Calculated properties

dicalcium manganate (I4/mmm, no. 139), (101) slab, top layer half a plane of O, then Ca | r2SCAN+U | occupied surface-state level above the bulk VBM 0.48 eV | scalar surface stress ½ Tr f (positive if tensile) -0.2 N/m
Ba₃Zr₂S₇ (I4/mmm, no. 139), (100) slab, top layer Ba₃Zr₂S₇, then Ba₃Zr₂S₇ | r2SCAN+rVV10 | occupied surface-state level above the bulk VBM 0.44 eV | scalar surface stress ½ Tr f (positive if tensile) 0.7 N/m
RbMnCl₃·2H₂O (P1̄, no. 2), (021) slab, top layer Cl₀.₅H (out of ClH), then half a plane of RbMnClH₂O₂, 0.5 Cl (out of ClH) and ClH | r2SCAN+U | occupied surface-state level above the bulk VBM 0.15 eV | scalar surface stress ½ Tr f (positive if tensile) 0.3 N/m
beta-CrPO4 (Cmcm), (010) surface, ending in half a plane of Cr over 2 O | r2SCAN+U | occupied surface-state level above the bulk VBM 0.60 eV | scalar surface stress ½ Tr f (positive if tensile) -1.0 N/m